## Zr3Au4Zn2 (C2/m)
r2SCAN results
Zr spin moment magnitude (with SOC): 0.13 μ_B